Calculated properties

| crystal | symmetry | method | formation energy from the elements [eV per atom] |
|---|---|---|---|
| trigonal NbZrC2 | P-3m1 | PBEsol | -0.78 |